HSE06 run on Li7SbO6 (R3, rhombohedral) finished: theoretical minimum direct band gap = 5.551 eV
PBE run on ordered PbZr0.5Ti0.5O3 (P4/mmm, tetragonal) finished: lowest optical phonon frequency at Γ (imaginary shown as negative) = -274.4 cm⁻¹